DFT results

Formula  System  Theory  Remark  Result
HNMe2 adsorbed on hydroxylated monoclinic HfO2(-111), with 2.3 terminal OH and 2.3 bridging OH per nm²  molecular adsorption, coverage 0.76 nm⁻²  RPA+rSE@PBEsol//r²SCAN+rVV10  not checked against measurements  adsorption energy (negative if bound) -1.59 eV
HfCl4 adsorbed on dehydrated a-SiO2 with strained, exposed Si sites and a free OH density of 1.4 nm⁻²  molecular adsorption, coverage 0.69 nm⁻²  rev-vdW-DF2//r²SCAN+rVV10  the same calculation in r2SCAN+rVV10 missed its lab check; one small patch, and a learned potential made the glass; the surface is metastable, as it has a lower form; at best metastable, as a reacted form is lower in r2SCAN+rVV10  adsorption energy (negative if bound) -1.00 eV
SiMe2(NMe2)2 adsorbed on hydroxylated rutile SnO2(110), with 4.7 terminal OH and 4.7 bridging OH per nm²  molecular adsorption, coverage 0.78 nm⁻²  rev-vdW-DF2//r²SCAN+rVV10  not checked against measurements; depends on the slab's thickness  adsorption energy (negative if bound) -0.72 eV
CH3NCH2 adsorbed on Si/Ti-terminated C54-TiSi2(131) (axes a < b < c)  -  rev-vdW-DF2  this method missed its lab check  adsorption energy (negative if bound) -2.22 eV; formation energy (against CH4(g), NH3(g) and H2(g)) 0.89 eV
TiI4 on clean Cu(111)  molecular adsorption, coverage 1.14 nm⁻²  r²SCAN+rVV10  this method missed its lab check  adsorption energy (negative if bound) -3.12 eV
MoO2Cl adsorbed on Mo(111)  -  rev-vdW-DF2  this method missed its lab check  adsorption energy (negative if bound) -6.96 eV; formation energy (against Mo(s), HCl(g), H2O(g) and H2(g)) -5.18 eV
HCOOH adsorbed on amorphous Si2N2O with 1.7 NH2, 3.4 OH and 3.4 NH per nm²  coverage 0.85 per nm², intact  rev-vdW-DF2//r²SCAN+rVV10  not checked against measurements; one small patch, and a learned potential made the glass; the surface is metastable, as it has a lower form  adsorption energy (negative if bound) -0.90 eV
EtCOOH adsorbed on bare Ir(111)  molecular adsorption, coverage 0.98 nm⁻²  rev-vdW-DF2  the same calculation in r2SCAN+rVV10 missed its lab check  adsorption energy (negative if bound) -0.85 eV
HfCl4 adsorbate on a bare β-Ga2O3(010) slab  molecular adsorption, coverage 0.73 nm⁻²  HSE06-D3//r²SCAN+rVV10  not checked against measurements; the surface is metastable, as it has a lower form; at best metastable, as a reacted form is lower in r2SCAN+rVV10; a bond of the surface opens  adsorption energy (negative if bound) -4.04 eV
ScCl3 adsorbed on Al/Sc-terminated Al3Sc(111) precovered with 10.3 Sc per nm²  1.16 nm² cell  rev-vdW-DF2  this method missed its lab check on clean surfaces; it may split as it lands  adsorption energy (negative if bound) -4.29 eV; change in adsorption energy from the clean surface (positive if weaker) -1.32 eV
NHNH adsorbed on Ni(111)  -  RPBE//rev-vdW-DF2  the same calculation in rev-vdW-DF2 missed its lab check  adsorption energy (negative if bound) -0.97 eV; formation energy (against NH3(g) and H2(g)) 2.28 eV
cyclo[C(CH2CH3)CH2CH2CH2CH] on Ru/Si-terminated RuSi(110) in the CsCl structure type  -  optB88-vdW//rev-vdW-DF2  the same calculation in rev-vdW-DF2 missed its lab check  adsorption energy (negative if bound) -0.91 eV; formation energy (against CH4(g) and H2(g)) 4.96 eV
SiMe3(NMe2) adsorbed on Co(0001), with a full layer of H in fcc hollows  molecular adsorption, coverage 1.19 nm⁻²  rev-vdW-DF2  not checked against measurements  adsorption energy (negative if bound) -0.59 eV
Al(NEt2)3 adsorbed on hydroxylated α-Al2O3(0001), with 15.3 bridging OH per nm²  molecular adsorption, coverage 0.73 nm⁻²  ωB97M-V//r²SCAN+rVV10  not checked against measurements; counts from the monomer, though the vapour can be largely dimers; a bond of the surface opens  adsorption energy (negative if bound) -1.83 eV
(2,4-dimethylpentadienyl)(ethylcyclopentadienyl)ruthenium adsorbed on Si(100)-(2×1), with one H on each dimer atom  molecular adsorption, coverage 0.85 nm⁻²  RPBE-D3//r²SCAN+rVV10  not checked against measurements  adsorption energy (negative if bound) -0.62 eV
BH3 on F-precovered Ru(0001) (11.8 F/nm²)  A = 1.02 nm²  rev-vdW-DF2  this method missed its lab check on clean surfaces  adsorption energy (negative if bound) -1.40 eV; change in adsorption energy from the clean surface (positive if weaker) 1.60 eV